First-principles data

Crystal; Symmetry; Case; Method; Remark; Result
α-Al2O3; -; phosphorus replacing aluminum, charge +1, spin 1/2, about C3 symmetry, nucleus: P with 3 O at 1.64 Å, part of the defect and with the most spin; DFT-HSE06; this charge is never the stable one; "integrated spin magnetization in the atom's Voronoi volume 0.470 electrons; site-projected net spin of s character (PAW sphere) 0.262 electrons; spin-up minus spin-down p occupation in the atom's PAW sphere 0.198 electrons; integrated d spin density inside the atomic PAW sphere 0.005 electrons"
ferroelectric orthorhombic ZrO2; -; fluorine replacing oxygen, substitutional site 4a, first coordination shell 3 × Zr and 1 × O, average site-to-neighbour distance 2.23 Å; DD-RSH-CAM; "a further charge may be stable; this method missed its lab check"; "most positive stable charge state 1 e; q_min (lowest stable charge state) 0.00 e"
amorphous In-Zn oxide (In:Zn = 2:1); -; "interstitial H (charge 0; as H on metal; nearest metals Zn at 1.7 Å, In at 2.3 Å, Zn at 2.4 Å, Zn at 2.6 Å and In at 3.2 Å)"; DFT-r2SCAN; "not checked against measurements; a learned potential made the glass; the structure isn't a minimum in HSE06; this form is never the stable one in HSE06"; "standard deviation of the full EPR spectrum due to In, Ga and H hyperfine splittings 20.0 mT; standard deviation of the full EPR spectrum due to In, Ga and H hyperfine splittings excluding the largest-contributing nucleus 13.9 mT; spin PR (fraction of the ~170-atom supercell) 0.046"
monoclinic HfO2; -; oxygen interstitial adjacent to titanium replacing hafnium, charge +2, atom: O with 2 O at 1.46 to 1.49 Å, 1 Ti at 2.20 Å and 1 Hf at 2.70 Å, part of the defect; PBEsol ΔSCF on r²SCAN geometries; "such values missed their lab check; less sure, as charge may have moved towards the hole"; O 1s core-level binding energy shift relative to the average over O sites in the perfect crystal 5.17 eV
MeCHO adsorbed on Mo(110), with half a layer of O in threefold hollows (2×1); -; non-dissociative adsorption, θ = 0.89 nm⁻²; r²SCAN+rVV10; -; "net QTAIM charge of the adsorbate -0.71 e; adsorption-induced work function change -0.27 eV"
ZnInGaO4; R3m, No. 160; magnesium replacing zinc; DFT-HSE06; this charge state isn't settled; "Mg–O nearest-neighbour bond length for charge +2 1.92 angstrom; off-centre displacement of the Mg atom at charge +2 0.38 angstrom; Mg–O nearest-neighbour bond length for charge 0 1.99 angstrom; off-centre displacement of the Mg atom at charge 0 0.07 angstrom"
Si(111), with one H on each top Si atom, then modified (added H: 10.4 per nm²); -; recoil ejection of SiH2 from the surface, kick along the outward normal to the group SiH2 as a whole, which has 2 Si-Si bonds to the surface and whose Si lies 1.48 Å below the highest atom, 1.15 nm² cell at 0 K; DFT-r2SCAN; this method missed its lab check on differences between elements' cohesive energies; unrelaxed removal energy of neutral SiH2 (all atoms fixed) 5.38 eV
the gas-phase ion-pair formation e⁻ + ScFCl2 → ScFCl⁺ + Cl⁻ + e⁻; -; -; B2GP-PLYP-D3(BJ)//ωB97X-D3(BJ); not checked against measurements; 0 K thermochemical limit for the reaction 8.82 eV
clean, OH-free siloxane surface of α-quartz SiO2(0001); -; reaction BCl3 → BCl2* + Cl* (dissociative adsorption), simulation cell of area 1.44 nm²; transition-state theory on rev-vdW-DF2//r²SCAN+rVV10; "r2SCAN+rVV10 missed its lab check on barriers; may be largely strain"; "log10 surface reaction rate constant (s⁻¹, from the adsorbed state, 300 °C) -18.4; log10 surface reaction rate constant (s⁻¹, from the adsorbed state, 400 °C) -14.0"
gaseous IrCp(SMe2); -; name: (cyclopentadienyl)(dimethyl sulfide)iridium; ωB97X-D3(BJ); a ground state's spin is unsure; energy of zero-point vibrations 4.422 eV
isolated system of one neutral carbon atom and one neutral chromium atom; -; lowest electronic state found, classical scattering, repulsive part of the potential, C projectile on a stationary Cr target, lab-frame energy; scalar-relativistic r²SCAN; not checked against measurements; "nuclear stopping cross section at 123 eV 68.8 eV Å²; nuclear stopping cross section at 369 eV 121 eV Å²; nuclear stopping cross section at 1231 eV 181 eV Å²; nuclear stopping cross section at 3693 eV 219 eV Å²"
amorphous In-Zn oxide (In:Zn = 1:3); -; O atom (bonded to 3 Zn at 1.86 to 1.96 Å), defect-free, quenched sample 4; DFT-r2SCAN; "such values missed their lab check; a learned potential made the glass"; "NQCC C_Q for ¹⁷O 4.56 MHz; EFG tensor asymmetry 0.46"
F2/InP(110), clean surface; -; coverage 0.68 per nm², reacted: split into F (on P) and F (on In), 1 F-F bond opened; r²SCAN+rVV10; -; "Bader net charge of the original adsorbate -1.57 e; shift in the local vacuum level above the surface upon adsorption 0.39 eV"
aqueous cleavage of the Ge-O bond of GeH2(GeH3)-OH (a cluster model of germanium) by H2O2 (keeping its O-O bond); -; plus 3 explicit H2O, etchant conc. 1 M, proceeding associatively; ωB97M-V/SMD//B3LYP-D4; this method missed its lab check; "electronic energy of the pre-reaction complex with respect to the separated reactants -33.9 kJ mol⁻¹; electronic energy of the first transition state (Ge–O bond formation with 2 hydrogen transfers) with respect to the isolated reactants 45.5 kJ mol⁻¹; ΔE_elec of the intermediate (adduct) vs. separated reactants 43.2 kJ mol⁻¹; ΔE‡_elec (separated reactants → TS2, Ge–O bond rupture, 2 × H transfer) 42.3 kJ mol⁻¹; product complex (PC) electronic energy relative to infinitely separated reactants -35.2 kJ mol⁻¹"
amorphous indium gallium zinc oxide with an atomic ratio of In:Ga:Zn = 1:3:6; -; "O atom (neighbours Ga at 1.81 Å (which has 4 O), Zn at 1.88 Å (4 O), Zn at 1.91 Å (4 O); 2.96 Å from the defect) at an O vacancy (charge +2; the missing O was bonded to 1 Ga and 3 Zn; nearest metals Zn at 2.0 Å, Zn at 2.5 Å, Zn at 2.7 Å, Ga at 2.8 Å and Ga at 3.1 Å), 1 eV broadening applied, energy calibrant: measured ZnO peak"; r²SCAN with half a core hole; "such values missed their lab check; a learned potential made the glass; includes a lasting rearrangement of the glass"; "oxygen K-edge photoabsorption onset (defined by σ reaching 0.25 Mb) 532.02 eV; normalized first moment of the O K-edge XAS spectrum over 528–548 eV 539.35 eV; 1st peak energy in O K-XANES (of 4 peaks) 534.5 eV; energy position of oxygen K-edge XANES peak 2 of 4 538.1 eV; O K-edge absorption peak energy (3rd of 4 peaks) 540.8 eV; X-ray absorption peak energy Ep (O K edge, 4th of 4 peaks) 543.5 eV"
a-Si3N4 with an areal density of 4.3 per nm² for NH2 and 4.3 per nm² for NH; -; "reaction N-H* + Hf(OtBu)4 → N-Hf(OtBu)3* + tBuOH (Hf(OtBu)4 = tetrakis(tert-butoxo)hafnium) at a full inhibitor layer of acetic acid (bound by AcOH + NH2* → C2H3O2* + NH3; 4.3 per nm²), A = 1.16 nm², P = 10 Pa"; transition-state theory on rev-vdW-DF2//r²SCAN+rVV10; "not checked against measurements; crowded by its periodic images; from a constrained structure, not a true saddle; its edge-sharing tetrahedra may be unusually reactive; one patch of a glass that a learned potential made; the slab has a lower form; with estimated vibrations"; "activation energy for reaction out of the adsorbed state from the Arrhenius equation at 250 °C 2.64 eV; common logarithm of the forward reaction rate coefficient (per second, from the adsorbed state) at 250 °C -15.4"
W(110) with 3.5 Cl per nm² on its terrace; -; etch step *WO + *Cl → WOCl(g) (the W is an adatom, and takes Cl from the terrace), 1.13 nm² cell; r²SCAN+rVV10; not checked against measurements; "activation barrier 0.57 eV; reverse barrier height referenced to the adsorbed products 1.35 eV"
C_Se point defect in suspended monolayer 1T-PtSe2; -; -; dielectric-dependent range-separated hybrid r²SCAN; -; "ground-state charge for electron chemical potential at midgap 0.00 e; maximum stable charge state 1 e; q_min (stable charge states) -1 e"
monoclinic (P21/c) ZrO2 with Er on 12.5% of the cation sites and compensating vacancies on 3.12% of the O sites; -; stress-free, one quasi-random Zr28Er4O62 cell; DFT (LDA); "not checked against measurements; a more distorted form of the stress-free polar phase is lower"; E − E_Pca2_1 -32.7 meV per formula unit
the reaction NH2* → NH* + H* on Si-terminated tetragonal WSi2(112); -; -; RPBE//rev-vdW-DF2; the surface itself rearranges; ETS − EIS, with the adsorbed reactant as initial state 1.94 eV
LuIr3B2; P6/mmm, No. 191; after r2SCAN structural relaxation; r²SCAN + Boltzmann transport with a constant mean free path; not checked against measurements; "[ρ(B) − ρ(0)]/ρ(0) (orbital, B ⊥ J, mean of three axes, Bλ = 100 T nm) 2.0 %; [ρ(B) − ρ(0)]/ρ(0) (orbital, B ⊥ J, mean of three axes, Bλ = 1000 T nm) 47 %; longitudinal orbital MR (three-axis average, field × mean free path = 100 T nm) 0.88 %; longitudinal orbital MR (three-axis average, field × mean free path = 1000 T nm) 13 %"
isolated Zr adatom on Ni(111); -; -; RPBE; -; "shortest distance to an Ni atom at the transition state of the lowest-barrier hop 2.29 angstrom; height h at the TS of the most favorable hop, above the top atom of the clean surface 1.79 angstrom; Bader charge at the transition state of the lowest-barrier hop 1.15 e; adatom spin moment magnitude (Hirshfeld) at the lowest-barrier hopping saddle point 0.29 μ_B"
HfBeSi; P63/mmc, No. 194; after r2SCAN structural relaxation; PBEsol + Boltzmann transport with a constant mean free path; not checked against measurements; "[ρ(B) − ρ(0)]/ρ(0) (orbital, B ⊥ J, mean of three axes, Bλ = 100 T nm) 8.4 %; [ρ(B) − ρ(0)]/ρ(0) (orbital, B ⊥ J, mean of three axes, Bλ = 1000 T nm) 170 %; longitudinal orbital MR (three-axis average, field × mean free path = 100 T nm) 5.6 %; longitudinal orbital MR (three-axis average, field × mean free path = 1000 T nm) 63 %"
aqueous [Mo(NH2OH)(H2O)5]³⁺ ion; -; "octahedral, quartet, ligand bound by 1 O on N, protonated at amine N; ligand, in any protonation state: hydroxylamine"; ωB97M-V/SMD//B3LYP-D4 with 12 explicit outer waters; -; total IAO charge on the outer water molecules 0.87 e
CH2CHCHCH2 adsorbed on Ru(0001); -; -; optB88-vdW//rev-vdW-DF2; the same calculation in rev-vdW-DF2 missed its lab check; "ΔE_ads (negative for stable adsorption) -2.27 eV; formation energy w.r.t. CH4(g) + H2(g) 2.43 eV"
dangling bond on a Si atom with two Si-Ge bonds and one Si-Si bond near the interface of a HfO2/SiO2 gate stack on Si0.75Ge0.25(001) pseudomorphically strained to Si; -; 0.6 Å into the Si0.75Ge0.25 from interface 4, the lower (001) face of Si0.75Ge0.25 against SiO2, total charge -1, reaction: Si-H + H in a bond of the channel → bare Si + H2; HISS; "one path at one site in one model; the bonds that change differ from those named; the same calculation in HSE06 missed its lab check"; "ΔE‡ (forward) 1.29 eV; backward barrier 0.47 eV; total-energy change from initial to final state 0.81 eV"
bare GaAs(110); -; "C atom (bonded to 3 H and C; one of 2 alike) of intact adsorbed acetylacetone (enol), coverage 0.74 per nm²"; PBEsol ΔSCF on r²SCAN+rVV10 geometries; its lab check passed, but had no case like this; C 1s core-level binding energy (CLBE, from the surface's pre-adsorption vacuum level, aligned to one measured peak) 290.35 eV
gas-phase dissociative electron attachment e⁻ + SnMe3(NMe2) → SnMe2(NMe2) + CH3⁻; -; -; ωB97M-V//ωB97X-D3(BJ); not checked against measurements; 0 K thermochemical limit for the reaction 2.78 eV
Sn(OH)(g) + e⁻ → Sn(g) + OH⁻(g); -; -; ωB97M-V//ωB97X-D3(BJ); "not checked against measurements; an atom's spin-orbit lowering may be too small"; 0 K thermochemical limit for the reaction 2.01 eV
reaction CoF(NH2)(g) + e⁻ → Co(NH2)⁺(g) + F(g) + 2e⁻; -; -; ωB97M-V//ωB97X-D3(BJ); not checked against measurements; 0 K thermochemical limit for the reaction 12.64 eV
the gas-phase dissociation CoMe(CO)3⁻ → Co(CO)3 + CH3⁻; -; -; ωB97M-V//ωB97X-D3(BJ); "not checked against measurements; the double hybrid and the other functionals disagree"; energy of dissociation at 0 K 3.02 eV
reaction 5/3 WSi2(s) + W(CH3)6(g) → 10/3 SiC(s) + 8/3 WC(s) + 9 H2(g); -; -; r²SCAN+rVV10//rev-vdW-DF2; this method missed its lab check, putting depositions too far uphill; "ΔE_elec of reaction -2.10 eV; reaction free energy at 200 °C with each gas at 1 bar -7.76 eV; reaction free energy at 300 °C with each gas at 1 bar -8.59 eV; reaction free energy at 400 °C with each gas at 1 bar -9.43 eV"